According to HSE06 hybrid DFT, the arsenic vacancy with an added hydrogen atom near the interface of Al2O3 deposited on cation-terminated In0.5Ga0.5As(001) (7.9 Å below interface 1 on the In0.5Ga0.5As side, top Al2O3/cation-terminated In0.5Ga0.5As(001) interface) (remark: one site in one model; this method missed its lab check) has a transition level above valence band of In0.5Ga0.5As (+2/0) of 0.13 eV.